Simulation summary

When Mo self-diffusion along the Σ5 (210)[001] symmetric tilt grain boundary in bcc Mo is calculated with DFT-r2SCAN (remark: this method missed its lab check; may depend on the cell's width), the formation energy of the Mo self-interstitial is 2.10 eV.